With PBE0-D3(BJ)//ωB97X-D3(BJ), we obtain for the gas-phase dissociative ionization e⁻ + SnMe(NMe2)2 → SnMe(NMe2) + NMe2⁺ (rearranged) + 2 e⁻ (remark: not checked against measurements) a thermochemical threshold energy at 0 K of 6.90 eV.
With DD-PBE0 on HSE06 geometries, we obtain for an In_C center in cubic diamond (carbon) (charge 0, spin 1/2, about C3v symmetry, nucleus: C with 3 C at 1.49 Å and 1 In at 1.95 Å, with the most spin) an isotropic ¹³C hyperfine coupling a of 53.0 MHz, an axial ¹³C hyperfine coupling b (A∥ = a + 2b) of 51.1 MHz and a net spin on the atom (in its Voronoi cell) of 0.413 electrons.
With r²SCAN ΔSCF on r²SCAN+rVV10 geometries, we obtain for an O atom (bonded to C and Hf, and to Ru of the surface; one of 3 alike) of intact adsorbed Hf(OiPr)4 on bare Ru(0001) slab (adsorption density 0.63 nm⁻²) (remark: its lab check passed, but had no case like this) a core-level O 1s binding energy (from the Fermi level, calibrated to one measured line) of 530.94 eV.
With r²SCAN ΔSCF, we obtain for a Ga atom (with a share of the trapped electrons; neighbours O at 1.84, 1.84 and 1.89 Å; nearest metal In at 2.74 Å; 1.67 Å from the defect) at an O vacancy with one H 3.6 Å away (charge -1; as H on metal; the missing O was bonded to 3 In; the metals nearest to the vacant site are Ga at 1.7 Å, In at 1.7 Å, In at 2.3 Å, In at 3.1 Å and In at 3.1 Å) in amorphous indium gallium zinc oxide with an atomic ratio of In:Ga:Zn = 3:1:1 (remark: not checked against measurements; a learned potential made the glass; it may ionize in a larger cell; metals trap two of the electrons, and in HSE06 such forms are almost never as stable as charge +1; without the cell's charged background, about 0.2 eV higher per unit of positive charge) a core-level Ga 2p binding-energy shift (relative to its element's mean in the defect-free film) of -0.69 eV.
With r²SCAN, we obtain for vacancy-mediated Zn diffusion in trimolybdenum silicide (Pm-3n) (Mo-site substitutional–vacancy pair, vacancy also on the Mo site) (remark: not checked against measurements) a solute-vacancy binding energy (positive if they attract) of 0.62 eV.
With r²SCAN+rVV10, we obtain for a wurtzite AlN(0001) film sandwiched between Ti-terminated TiN(111) electrodes under short-circuit conditions (8 cation planes thick, rock-salt TiN strained to fit the film, abrupt single-domain model, with 1 N added for each outermost cation at its top interface, polarized toward the top interface, planes counted from the interface that the polarization points away from) (remark: not checked against measurements) a density of states at the Fermi level in cation plane 7 of 0.00063 per eV per cation and a density of states at the Fermi level in cation plane 8 of 0.0049 per eV per cation.
Calculations on cubic rocksalt (B1) AlN with lithium and phosphorus substituting 12.5% and 12.5% of the cations, respectively (fully relaxed, single Al36Li6P6N48 SQS) with r²SCAN+rVV10 (remark: not checked against measurements) yield a lattice constant a of 4.032 Å.
With HSE06, we obtain for interstitial H near the interface of HfO2/SiO2 on Si(001) (in a-SiO2 at a distance of 1.4 Å from interface 1, where the upper Si(001) surface meets SiO2, attached to 2 Si when q = +1 and 1 Si when q = -1) (remark: one site in one model; its rebonding leaves an atom further out short of a bond; its depth differs with its charge; this method missed its lab check) a transition level above valence band of Si (+1/0) of 0.59 eV, a transition level below conduction band of Si (+1/0) of 0.54 eV, a transition level above valence band of amorphous SiO2 (+1/0) of 4.44 eV, a transition level below conduction band of amorphous SiO2 (+1/0) of 3.03 eV, a transition level above valence band of amorphous HfO2 (+1/0) of 3.79 eV and a transition level below conduction band of amorphous HfO2 (+1/0) of 1.77 eV.
Calculations on an O atom (bonded to 1 In, 1 Ga and 2 Zn; 3.87 Å from the defect) at interstitial H (charge -1; as a hydroxyl; nearest metals Ga at 2.5 Å, Zn at 2.7 Å, Ga at 2.8 Å, Zn at 2.9 Å and In at 2.9 Å) in amorphous indium gallium zinc oxide with an atomic ratio of In:Ga:Zn = 1:3:6 with r²SCAN (remark: not checked against measurements; a learned potential made the glass; metals trap two of the electrons, and in HSE06 such forms are almost never as stable as charge +1; includes a lasting rearrangement of the glass; without the cell's charged background, about 0.2 eV higher per unit of positive charge; with the core hole its sign may differ) yield an initial-state O 1s binding-energy shift (relative to its element's mean in the defect-free film) of 0.15 eV and an initial-state O 1s binding-energy shift (relative to the same atom without the defect) of 0.25 eV.
With rev-vdW-DF2//r²SCAN+rVV10, we obtain for the reaction SiH3(NiPr2) → SiH3* + NiPr2* (dissociative adsorption) on clean (111) surface of Al (1.10 nm² simulation cell) (remark: not checked against measurements) an adsorption energy before reaction (negative if bound) of -0.54 eV, a reaction energy (from the separated reactants to the product) of 0.13 eV and a reaction energy (from the separated reactants to the product, at the best site found) of -0.58 eV.
Calculations on a surface Zr atom (bonded to 4 O, and to Cl of the adsorbate; 0.5 Å below the adsorbate-free surface's top heavy atom) beside reacted MoO2Cl2 (split into ClMoO2 (on O and Zr) and Cl (on Zr)) on clean m-ZrO2(001) (adsorption density 0.93 nm⁻²) with r²SCAN+rVV10 (remark: the surface is metastable, as it has a lower form; other products may be lower) yield a shortest bond length Zr-O of 1.93 Å, a longest bond length Zr-O of 2.21 Å and a bond length Zr-Cl (to the adsorbate) of 2.42 Å.
With r²SCAN molecular dynamics, we obtain for one impact of a neutral 15 eV Ar atom on Cl/Cu(111) with 9.1 Cl per nm² added to the bare surface (incident along the surface normal, on a trajectory passing 0.84 Å from the Cl atom 1.6 Å above the top and 0.17 Å from the Cu atom 0.4 Å below the top, substrate at 0 K) (remark: one trajectory, not a mean) a greatest depth of the Ar (below the host's highest atom, negative above it) of -1.92 Å, a closest approach of the projectile to any Cl atom of 1.86 Å and a closest approach of the projectile to any Cu atom of 2.47 Å.
With PBE0-D3(BJ)/SMD//B3LYP-D4, we obtain for the aqueous oxidation of the Si-Si bond of SiH(OSiH3)2-SiH3 (a cluster model of silicon's native oxide) by H2O2 with NH3 (3 further explicit waters, etchant at 1 mol/L, its parts already together, multistep oxidation) (remark: this method missed its lab check; rough, as its top isn't a saddle) a Gibbs energy barrier at 25 °C (largest rise from the reactants or any minimum reached first) of 56.7 kJ/mol and a log10 of the Eyring rate per bond in s⁻¹ (25 °C, 1 mol/L of preassociated etchant) of 2.9.
Calculations on Sc on Si's site next to interstitial O in 4H-SiC (P63mc) (in its lowest form at each charge) with HSE06 (remark: not checked against measurements) yield a transition level above valence band (0/-1) of 1.16 eV, a pressure coefficient of the transition level's height above the valence band (0/-1) of 2 meV/GPa and a pressure coefficient of the transition level's depth below the conduction band (0/-1) of 0 meV/GPa.
With PBEsol ΔSCF on r²SCAN+rVV10 geometries, we obtain for a surface Hf atom (bonded to 6 O, and to F of the adsorbate; 1.2 Å below the adsorbate-free surface's top heavy atom) beside intact adsorbed hexafluoroacetylacetone (enol) on hydroxylated monoclinic HfO2(001), with 7.6 bridging OH per nm² (coverage 0.95 per nm²) (remark: its lab check passed, but had no case like this; at best metastable, as a reacted form is lower; less sure for a transition metal in a compound) a core-level Hf 4f7/2 binding-energy shift (relative to the substrate's own line) of 0.49 eV.
Calculations on N_O near the a-Al2O3/a-In3GaZn2O8 interface (0.2 Å from interface 1 in a-Al2O3, coordinated by 3 Al) with HSE06 (remark: one site in one model) yield a net spin moment (charge state +2) of 1 μB, a length of the N atom's shortest bond, to O (charge state +2) of 1.386 Å, an intrinsic atomic orbital (IAO) charge of the N atom (charge state +2) of -0.33 e and a largest Hirshfeld spin of one atom, on N (charge state +2) of 0.65 μB.
Calculations on the silicon nitride wet-etch step in which H2O cleaves the Si-N bond of the model cluster Si(NH2)3-NH2 in aqueous solution (in pure water, 4 extra waters treated explicitly, associative pathway other than the most favorable one found) with DLPNO-CCSD(T)/CBS//B3LYP-D4 plus ωB97M-V/SMD solvation (remark: this method missed its lab check; ωB97M-V's Si-N barriers are far below those from measured etch rates) yield a Gibbs energy barrier at 25 °C (largest rise from the reactants or any minimum reached first) of 87.6 kJ/mol.
With RPBE//rev-vdW-DF2, we obtain for the reaction Rh(EtCp)(cod)* → Rh(EtCp)* + cod* on Rh(211) precovered with 7.9 NH per nm² (1.78 nm² cell, cod: 1,5-cyclooctadiene) (remark: DFT didn't follow the whole path; the reactant is unbound in this method, so this means little) an activation barrier from the adsorbed reactant of 2.46 eV.
Calculations on the etch step (*O)3SiF + HF(g) → (*O)2SiF2 + *OH (HF breaking the Si-O back bond, with a neighbouring group of the surface as the proton's relay) on α-quartz SiO2(10-10) with 7.6 vicinal silanols per 100 Å² (lateral cell size: 1.31 nm²) with HSE06-D3(BJ)//r²SCAN+rVV10 with a ωB97M-V cluster correction (remark: not checked against measurements) yield an adsorption energy before reaction (negative if bound) of -0.65 eV and a reaction energy (from the separated reactants to the product) of -0.33 eV.
Calculations on V_N near the Si3N4/GaN(1-100) interface (in GaN, 1.6 Å from interface 2, bonded to 4 Ga atoms) with HSE06 (remark: one site in one model; a charge may be bound only by the small cell; this method missed its lab check) yield an effective correlation energy U (charge -2) of 0.02 eV.
With r²SCAN+rVV10, we obtain for the etch step HCl(g) → Cl (on 1 In) + H (on 1 P) (HCl splitting its H-Cl bond, starting over In and P) on bare InP(110) (1.47 nm² cell) a change in the cell's outward dipole (with the products adsorbed, from the surface before the step) of -0.23 e Å.
Calculations on a Mn_Zn center in zinc monoxide (charge 0, spin 5/2, about C3v symmetry, nucleus: O with 3 Zn at 1.96 to 1.97 Å and 1 Mn at 2.03 Å, 2.03 Å from the atom with the most spin, mean of 3 alike) with DD-PBE0 on HSE06 geometries yield an isotropic ¹⁷O hyperfine coupling a of -6.20 MHz, an axial ¹⁷O hyperfine coupling b (A∥ = a + 2b) of -0.59 MHz, a quadrupole coupling eQVzz/h of ¹⁷O of 1.39 MHz and a net spin on the atom (in its Voronoi cell) of 0.077 electrons.
With r²SCAN+rVV10, we obtain for the reaction H2O(g) → OH* + H* (dissociative adsorption) at two atoms of one trimer (bare As and bare As) on clean InAs(111)B-2×2 (1.92 nm² cell) a O-As distance at the transition state (a bond that the reaction forms) of 2.32 Å, a H-As distance at the transition state (a bond that the reaction forms) of 2.28 Å, a O-H distance at the transition state (a bond that the reaction breaks) of 1.00 Å and a lower bound on the transition state's imaginary frequency of 178 cm-1.
Calculations on an O3≡Si• dangling bond near the SiO2/Si0.75Ge0.25(110) interface, with the Si0.75Ge0.25 pseudomorphically strained to Si (4.3 Å into the amorphous SiO2 from interface 2, total charge 0, reaction: Si-H + HCl → Si-Cl + H2) with r²SCAN + transition-state theory with a kT/h prefactor (remark: one path at one site in one model; the reactants have a lower arrangement; not checked against measurements) yield a log10 of the zero-point-corrected forward rate per second (at 125 °C) of 1.4 and a log10 of the zero-point-corrected forward rate per second (at 400 °C) of 6.3.